ilmenite (iron(II) titanate) | vdW-DF3-opt2, under hydrostatic pressure | bulk modulus: 194 GPa [lab value: bulk modulus 170 GPa (ilmenite)]
cubic beryllium telluride (BeTe) (F-43m) | SCAN | formation energy: -0.4 eV/atom